Simulation summary

Compound & Space group & System & Method & Remark & Electron effective mass [mₑ] \\
\hline
F6 Ga1 K2 Li1 & Fm-3m & - & HSE06 & - & 0.63 \\
P3Cl14Br & I4/m & -1% uniaxial strain along [110] & HSE06 & - & 0.68 \\
C2H6Cl5TaTe & Cmc21 & - & HSE06+D3(BJ) & doubtful & 4.66 \\
Cs3 H1 O4 S1 & P-43m & keeping the Cs3SO4F lattice & r²SCAN+rVV10 & - & 0.52 \\